Calculated properties

| crystal | symmetry | theory | result |
|---|---|---|---|
| yttrium copper silicide (YCu2Si2) | I4/mmm, no. 139 | r²SCAN | Vzz(Y) 1.40 ×10²¹ V/m²; (Vxx − Vyy)/Vzz at the Y site 0.00; Vzz(Cu) -1.39 ×10²¹ V/m²; (Vxx − Vyy)/Vzz at the Cu site 0.00; Cu quadrupolar coupling constant CQ (absolute value) 7.37 MHz; highest zero-field quadrupole resonance frequency of the Cu nuclei 3.69 MHz |
| Ca2SiS4 | P2_1, no. 4 | r²SCAN | closest Si–S contact distance 2.11 Å; closest Ca–S contact distance 2.83 Å |
| Sc2S2ICl | Pmm2 | r2SCAN+rVV10 | valence band DOS mass 1.2 mₑ; effective density of states for holes at room temperature 3.2e+19 cm⁻³; ΔE(VB1–VB2) 0.38 eV |
| sodium lithium zirconium sulfide (NaLi3Zr2S6) | C2/m, no. 12 | r²SCAN | me* (DOS) 1.2 mₑ; effective density of states in the conduction band at room temperature 3.1e+19 cm⁻³; CB1–CB2 separation 0.30 eV; mh* 1.7 mₑ; valence band DOS mass 5.2 mₑ; effective density of states for holes at room temperature 3e+20 cm⁻³ |